DFT results

We ran GGA-PBE on Lu$_2$SiO$_5$ (space group P2$_1$/c) (-1.5% biaxial strain in the (001) plane) and found that its hole eff. mass (directional harmonic avg.) is 2.071 m₀ and its ⟨σ$_∥$⟩ (tension positive) is -4.853 GPa.